Q: What does DFT-HSE06 give for BaBiN (Pmmn)?
A: The computed energy gap is 0.0 eV.